bare Ir(111), reaction Ti(NMe2)4 → Ti(NMe2)3* + NMe2* (dissociative adsorption), 1.02 nm² cell by r2SCAN+rVV10 (remark: crowded by its periodic images; the saddle may be that of another motion) -> Bader charge of the reacting Ti atom at the transition state 1.93 e, Bader charge of the reacting N atom at the transition state -0.98 e